First-principles data

Crystal, Symmetry, Case, Theory, ¹¹⁵In nuclear quadrupole coupling constant [MHz], Voronoi atomic spin population ρ [electrons]
bixbyite indium oxide, "Ia-3, cubic", "interstitial F neighboring interstitial F, charge -1, spin 1/2, about C1 symmetry, nucleus: In with 6 O at 2.12 to 2.26 Å, 2.26 Å from the atom with the most spin", PBEsol on HSE06 geometries, 118, -0.003